compound & space group & functional & result \\
\hline
C$_{5}$TiV$_{4}$ & R$\bar{3}$m, no. 166 & PET-OMat-S (machine-learned potential) & shear modulus (VRH average) 201.1 GPa; E$_{VRH}$ 489.6 GPa; stiffness matrix element C11 547.7 GPa; stiffness matrix element C12 150.7 GPa; stiffness matrix element C13 166.6 GPa; stiffness matrix element C33 531.9 GPa \\
InGaN2 & Pmc21 & PET-OMAD-S (machine-learned potential) & shear modulus (VRH average) 71.79 GPa; E$_{VRH}$ 186.2 GPa; ν$_{VRH}$ 0.297; estimated Vickers hardness (empirical correlation) 10.84 GPa; v$_{L}$ (polycrystal) 6.123 km s⁻¹; shear sound speed (polycrystalline) 3.293 km s⁻¹ \\